Computed values

- orthorhombic CoPt3Ni4 (Imm2), +1% biaxial strain in the (100) plane: r²SCAN D(E) averaged from about 0.2 eV below to about 0.2 eV above E_F 0.897 states/eV per atom, spin polarisation near the Fermi level -71.98 %, largest local magnetic moment (spin contribution) 2.201 Bohr magnetons, strain energy 2.249 meV/atom, mean in-plane normal stress in the tension-positive convention 2.746 GPa